First-principles data

r²SCAN+rVV10 on rescaled rev-vdW-DF2 geometries gives interstitial F in the subsurface of Sc-terminated ScSi(010) (axes c < a < b, the most weakly bound atom of an adsorbed layer of 5.2 F atoms/nm² (3 per cell), with the others left on the surface, most stable site up to 2.15 Å deep) (remark: the same calculation in rev-vdW-DF2 missed its lab check on pure metals) an energy relative to F on the surface of 2.83 eV.
RPBE on rescaled rev-vdW-DF2 geometries predicts that subsurface interstitial F under the Mo(111) surface (the most weakly bound atom of an adsorbed layer of 5.8 F atoms/nm² (3 per cell), with the others left on the surface, most stable site 2.15 to 4.3 Å deep) (remark: the same calculation in rev-vdW-DF2 missed its lab check on pure metals; reference state: metastable, as a structure with another adatom moved lies lower) has an energy relative to F on the surface of 5.60 eV.